Calculated properties

GeCl2Br⁺ formation from gas-phase GeCl3Br (e⁻ + GeCl3Br → GeCl2Br⁺ + Cl + 2e⁻); PBE0-D3(BJ)//ωB97X-D3(BJ) (remark: not checked against measurements); thermochemical threshold energy at 0 K 12.05 eV
the gas-phase dissociation Ge(OH)2⁺ → Ge(OH)⁺ + OH; ωB97M-V//ωB97X-D3(BJ) (remark: not checked against measurements); dissociation energy at 0 K 1.57 eV
missing O atom near the interface of amorphous HfO2 with amorphous InGaZnO4, 1.0 Å into the amorphous InGaZnO4 from interface 1, total charge +1, reaction: H in the O vacancy → the vacancy + H on a nearby anion; r2SCAN + transition-state theory with a kT/h prefactor (remark: one path at one site in one model; may include a change elsewhere in the stack; not checked against measurements); log10 of the zero-point-corrected forward rate per second (at 125 °C) 5.8; log10 of the zero-point-corrected forward rate per second (at 400 °C) 8.9
amorphous HfO2 on amorphous InGa3Zn2O8, O atom (bonded to 1 Ga at 1.86 Å, 1 Zn at 1.99 Å and 2 In at 2.32 to 2.37 Å; 3.1 Å from the defect's centre; 3.1 Å into the amorphous InGa3Zn2O8 from the interface) at C on O's site with added H (charge +3; 0.7 Å into the amorphous InGa3Zn2O8 from the interface) in a stack; r2SCAN ΔSCF on HSE06 geometries (remark: atoms' shifts narrowly missed their lab check; one small model of the interface; includes a wider rearrangement of the stack; atoms move off their sites; a lower structure may be missing); core-level O 1s binding-energy shift (relative to the same atom without the defect) 0.45 eV
SiO2(101) (α-cristobalite, 4.9 single silanols/nm²), band of the bend of OH bonded to Si (mixed with the Si-O stretch of OH bonded to Si; 3 modes per cell) at the reacting site after the step O-H* + HfBr4 → O-HfBr3* + HBr, A_cell = 1.6 nm²; DFT-PBEsol (remark: such values missed their lab check in r2SCAN+rVV10; the product may have lower forms; less sure, as it couples to atoms that were held); harmonic wavenumber (intensity-weighted mean) 860 cm-1
clean Ru(0001), Mo atom (in Cl4Mo; bonded to 4 Cl, and to Ru of the surface) of the adsorbed product of the step MoCl5 → MoCl4* + Cl*, surface coverage 0.99 nm⁻²; r2SCAN ΔSCF on r2SCAN+rVV10 geometries (remark: not checked against measurements; the product may have lower forms; about the mean of a spin-split line; less sure for a transition metal in a compound); core-level Mo 3d5/2 binding-energy shift (relative to Mo bonded to 6 C in gaseous hexacarbonylmolybdenum, after adding the adsorbate-free surface's work function) -1.55 eV; initial-state part of the Mo 3d5/2 shift (relative to Mo bonded to 6 C in gaseous hexacarbonylmolybdenum, after adding the adsorbate-free surface's work function) 1.50 eV; final-state (screening) part of the Mo 3d5/2 shift (relative to Mo bonded to 6 C in gaseous hexacarbonylmolybdenum, after adding the adsorbate-free surface's work function) -3.05 eV
the gas-phase dissociative ionization e⁻ + GaMe(NCO) → Ga(NCO)⁺ + CH3 + 2 e⁻; r2SCAN-D4//ωB97X-D3(BJ) (remark: not checked against measurements); thermochemical threshold energy at 0 K 10.62 eV
decomposition of adsorbed CH3C(CH)NCHCHNC(CH)CH3 to adsorbed CH3C(CH)NCHCHN and adsorbed CH3CCH on Al/Ni-terminated NiAl(110); optB88-vdW//rev-vdW-DF2 (remark: not checked against measurements); reaction energy (each species adsorbed separately) -0.18 eV
Cs–Hg pair (neutral atoms, isolated), lowest electronic state found, unrestricted calculation; scalar-relativistic MP2 (remark: unlike r2SCAN's); net number of unpaired spins (0.7 Å apart) 1
the reaction NbCl5* + Si* → NbCl4* + SiCl* on Si-terminated NbSi2(10-12); harmonic transition-state theory on optB88-vdW//rev-vdW-DF2 (remark: the same calculation in rev-vdW-DF2 missed its lab check on barriers; the saddle has no imaginary mode on a rigid slab); log10 of the forward rate constant in s⁻¹ (200 °C, per site at unit coverages) 0.0; log10 of the forward rate constant in s⁻¹ (300 °C, per site at unit coverages) 2.1; log10 of the forward rate constant in s⁻¹ (400 °C, per site at unit coverages) 3.6; log10 of the backward rate constant in s⁻¹ (300 °C, per site at unit coverages) -2.7
CF3C(O)CC(O)O on Cu(111); rev-vdW-DF2 (remark: this method missed its lab check); formation energy (against H2O(g), CH4(g), HF(g) and H2(g)) 8.31 eV
IrHCl2 on Ir(111); rev-vdW-DF2 (remark: some starts fell apart, so it may be short-lived); net Bader charge on the adsorbate -0.36 e; work function change on adsorption (one adsorbate per 1.03 nm²) 0.34 eV; highest harmonic wavenumber of the adsorbate 1582 cm-1
amorphous 4:2:3 indium-gallium-zinc oxide, In atom (with a share of the trapped electrons; neighbours O at 2.15, 2.19 and 2.35 Å; H at 2.09 Å; nearest metal In at 2.75 Å; 1.44 Å from the defect) at an O vacancy holding one H (charge -1; as H on metal; the missing O was bonded to 3 In; nearest metals In at 1.4 Å, In at 2.1 Å, In at 2.3 Å, Zn at 2.9 Å and Zn at 3.3 Å); DFT-r2SCAN (remark: not checked against measurements; a learned potential made the glass; it may ionize in a larger cell; metals trap two of the electrons, and in HSE06 such forms are almost never as stable as charge +1; without the cell's charged background, about 0.2 eV higher per unit of positive charge; with the core hole its sign may differ); initial-state In 1s binding-energy shift (relative to its element's mean in the defect-free film) 0.46 eV; initial-state In 1s binding-energy shift (relative to the same atom without the defect) 0.06 eV
bare Pt(111) versus amorphous SiO2 with 4.1 OH per nm², initial uptake of bis(cyclopentadienyl)ruthenium with no inhibitor, precursor at 10 Pa; transition-state theory on rev-vdW-DF2//r2SCAN+rVV10 (no better than guessing on published processes) (remark: this method missed its lab check on sticking probabilities; first steps on ideal surfaces, not a film's selectivity; one patch of a glass that a learned potential made; the slab has a lower form; this approach missed its lab check on selectivity; uptake on Pt(111) may be too high); log10 of the uptake rate on Pt(111) over that on SiO2 (150 °C) 18.1; log10 of the uptake rate on Pt(111) over that on SiO2 (250 °C) 14.6; log10 of the uptake rate on Pt(111) over that on SiO2 (350 °C) 12.2
Lu–Os pair (neutral atoms, isolated), pair energy minus the sum of the isolated-atom energies, lowest state found; scalar-relativistic r2SCAN (remark: not checked against measurements; lacks spin-orbit coupling, which matters here); interaction energy (1.1 Å apart) 153.5 eV; interaction energy (1.2 Å apart) 91.22 eV; interaction energy (1.3 Å apart) 53.43 eV; interaction energy (1.4 Å apart) 30.26 eV; interaction energy (1.5 Å apart) 16.11 eV; interaction energy (1.6 Å apart) 7.610 eV
zinc blende GaN with Sc on 29.2% of the cation sites, stress-free, one quasi-random Ga34Sc14N48 cell; DFT-r2SCAN; lattice constant a 4.608 Å
unsupported (101) slab of rutile TiO2 (space group P42/mnm) containing 6 cation layers, relaxed in-plane lattice parameters, as-cut surface areas, clean surfaces; r2SCAN+rVV10 (remark: not checked against measurements); surface energy (mean of both faces) 1.5 J/m²; magnitude of the difference between its faces' vacuum levels 0.00 eV
gas-phase reaction Pt(MeCp)Me3 + H2 → Pt(MeCp)HMe2 + CH4; PBE0-D3(BJ) (remark: not checked against measurements; oxidative addition wasn't searched); activation enthalpy at 298 K (one step, from separated reactants) 160.2 kJ/mol; activation entropy at 298 K and 1 bar (one step, from separated reactants) -116 J/(mol K)
F⁻-induced scission of the Zr–O bond of Zr(OH)3-OSi(OH)3 (a model cluster for Zr silicate) in water, with 3 extra explicit water molecules and 1 M etchant, route where the new group first attaches to the metal; ωB97M-V/SMD//B3LYP-D4 (remark: this method missed its lab check; includes the metal's uptake of water; the metal may hold too few waters; forms with a further bridge, which can be much lower, were left out); Gibbs energy of the product complex relative to the separated reactants (25 °C) -18.8 kJ/mol
otherwise H-terminated Si(001)-(2×1), reaction SnH3* + H* → SnH2* + H2(g) (elimination from an adsorbed fragment; the group's H leaves with the other site's H) at the two atoms of one dimer (Ge-SnH3 and Ge-H), lateral cell size 2.36 nm²; r2SCAN+rVV10 (remark: not checked against measurements; the path's product lies well above the lowest); reverse barrier (from the adsorbed products) 0.05 eV; overall barrier (largest rise from any state to a later one, desorption included) 1.77 eV
N on O's site in amorphous In-Ga oxide (In:Ga = 1:1), at an O site originally bonded to Ga at 1.84 Å, Ga at 1.84 Å, In at 2.18 Å, Fermi level at the conduction band minimum, against ½N2 and ½O2; DFT-r2SCAN (remark: a learned potential made the glass; not checked against measurements, and a related check on crystals missed; one site in one model; includes a lasting rearrangement of the glass); formation energy (charge +1) 4.82 eV
lone Cu adatom on W-terminated WC(0001) with nothing else adsorbed, without surface reaction; DFT-PBEsol (remark: the same calculation in r2SCAN+rVV10 missed its lab check); binding energy against the free atom (positive if bound) 3.75 eV
cubic CaF2, As interstitial, at the lowest point of the migration energy curve; DD-r2SCAN (remark: a rival form or path lies close; not checked against measurements); lowest principal value of the elastic dipole (positive if it expands the crystal) (charge -1, Fermi level at the valence band top) 15.4 eV; middle principal value of the elastic dipole (positive if it expands the crystal) (charge -1, Fermi level at the valence band top) 16.3 eV; highest principal value of the elastic dipole (positive if it expands the crystal) (charge -1, Fermi level at the valence band top) 34.4 eV
monoclinic HfO2 (#14), complex formed by a H interstitial and N replacing O, O sublattice position coordinated by 3 Hf atoms, mean separation 2.08 Å, total spin magnetization 1 μB (charge state +3), 0 μB (charge state +2), metastable state of the +2 defect; DFT-r2SCAN (remark: one charge is never the lowest (negative U); it has rearranged away from the named sites; the pair isn't bound at some charges; from an extrapolated curve; such barriers missed their lab check, and real ones can be far lower); Marcus capture barrier (electron capture at charge +3) 0.72 eV
F-substituted hydroxylated α-Al2O3(0001), initially 15.3 bridging OH per nm², with 15.3 per nm² of them replaced by F, reaction OH(surface) + 1/2 F2(g) → F(surface) + 1/2 O2(g) + 1/2 H2(g), A = 1.37 nm² per surface cell; RPBE//r2SCAN+rVV10 (remark: not checked against measurements); mean reaction energy (from zero up to this coverage) -0.91 eV
Os (#194), Si on a lattice site; optB86b-vdW on r2SCAN geometries (remark: not checked against measurements); solution energy (against bulk Si) 0.59 eV
amorphous Ga-Zn oxide (Ga:Zn = 1:1), Ga atom (bonded to 4 O; 3.18 Å from the defect) at interstitial H (charge +1; as a hydroxyl; nearest metals Ga at 2.2 Å, Zn at 2.4 Å, Zn at 2.5 Å, Zn at 2.6 Å and Ga at 2.7 Å); HSE06 on r2SCAN geometries (remark: such values missed their lab check; a learned potential made the glass); quadrupole coupling C_Q of ⁷¹Ga -16.4 MHz
initially bare Ge(100), with buckled dimers (p(2×2)), after adsorbing 3.1 N per nm², reaction NH3(g) → N(surface) + 3/2 H2(g), 1.28 nm² cell; rev-vdW-DF2//r2SCAN+rVV10 (remark: r2SCAN+rVV10 missed its lab check on metals; a rebuilt layer, which a real surface needn't reach); mean reaction energy (from zero up to this coverage) 0.99 eV
an N vacancy near the interface of pseudomorphic Al0.25Ga0.75N on GaN(0001), 4.1 Å into the Al0.25Ga0.75N from interface 2, the N face, (000-1), of GaN against Al0.25Ga0.75N, at a site bonded to 1 Al + 3 Ga; TASK (remark: one site in one model; the same calculation in HSE06 missed its lab check); transition level above valence band of GaN (+1/0) 2.69 eV; transition level above valence band of GaN (0/-1) 2.86 eV
gaseous AuMe2, name: dimethylgold; ωB97M-V//ωB97X-D3(BJ) (remark: not checked against measurements); vertical ionization energy 8.45 eV; adiabatic ionization energy 7.40 eV; vertical electron affinity 1.76 eV; adiabatic electron affinity 2.72 eV; anion vertical detachment energy 3.42 eV
the reaction cyclo[CH(SiCl2)CHCHCHCH]* → cyclo[CH(SiCl)CHCHCHCH]* + Cl* on Si-terminated C54-TiSi2(111); r2SCAN+rVV10//rev-vdW-DF2 (remark: the same calculation in rev-vdW-DF2 missed its lab check); activation barrier from the adsorbed reactant 0.21 eV
amorphous In-Ga oxide (In:Ga = 1:5), O atom (bonded to 3 Ga; 2.88 Å from the defect) at interstitial H (charge -1; as H on metal; nearest metals Ga at 1.6 Å, Ga at 2.6 Å, Ga at 3.1 Å, Ga at 3.2 Å and Ga at 3.3 Å); LAK on r2SCAN geometries (remark: such values missed their lab check; a learned potential made the glass; usually not the lowest form at this charge); quadrupole coupling C_Q of ¹⁷O 5.49 MHz